| compound | system | functional | remark | energy relative to the polar Pca21 film [meV per formula unit] |
|---|---|---|---|---|
| Ce-doped tetragonal HfO2 (P42/nmc) with 12.5% of the cation sites substituted | clamped to the polar phase's (001) plane at -2% biaxial strain, in its own lowest orientation, one quasi-random Hf28Ce4O64 cell | r2SCAN+rVV10 | this method missed its lab check; the tetragonal cell is distorted, and is tetragonal only on average | 40.0 |
| Sc-doped antipolar orthorhombic Pbca HfO2 with 6.25% Sc on the cation sites and 1.56% charge-compensating O vacancies on the O sites | clamped to the polar phase's (001) plane at -2% biaxial strain, in its own lowest orientation, one quasi-random Hf30Sc2O63 cell | HSE06 on r2SCAN+rVV10 geometries | not checked against measurements | -51.8 |
| polar orthorhombic (Pca21) ZrO2 with Nd on 6.25% of the cation sites and compensating vacancies on 1.56% of the O sites | clamped to the polar phase's (111) plane at +2% biaxial strain, in its own lowest orientation, one quasi-random Zr30Nd2O63 cell | r2SCAN | not checked against measurements | 0.0 |